First-principles data

rocksalt calcium oxide in No. 225; r2SCANh; theoretical widest band gap in the vicinity of the Fermi level 5.081 eV; theoretical E_LUMO − E_HOMO 5.081 eV; vs lab value: band gap 6.9 eV (direct, optical)
STe₂Zn₃ in No. 21, neutral Te_Zn center (next to 2 S and 2 Te), 24-atom supercell; B3PW91; theoretical widest band gap in the vicinity of the Fermi level 1.355 eV; theoretical E_LUMO − E_HOMO 1.355 eV